Calculated properties

monoclinic Tl4In2Se5 (space group P2_1/c, No. 14) | a learned potential, Reuss's bound at 300 K, on a structure that the potential relaxed and DFT didn't | MLIP-predicted bulk modulus (Reuss average) at 300 K: 24.3 GPa
orthorhombic Ag2ZnIn (space group Pmmn, No. 59) | a learned potential, Reuss's bound at 300 K, on a structure that the potential relaxed and DFT didn't | MLIP-predicted bulk modulus (Reuss average) at 300 K: 80.0 GPa
beta-Ge3N4 (space group P6_3/m, No. 176) | a learned potential, Reuss's bound at 300 K, on a structure that the potential relaxed and DFT didn't | MLIP-predicted bulk modulus (Reuss average) at 300 K: 202.1 GPa [expt.: bulk modulus = 218 GPa (β)]